La2PdCuO6 [R-3] / r²SCAN / volume per atom 12.2 Å3/atom